At the HSE06 hybrid DFT level, Li10SiP2Se12 (#105) (uniaxial strain ∥ [100]: +0.5%) shows a theoretical direct gap E_g,dir of 2.569 eV, an E(ε) − E(0) of 0.045 meV atom⁻¹ and a uniaxial stress (tension positive) of 0.125 GPa.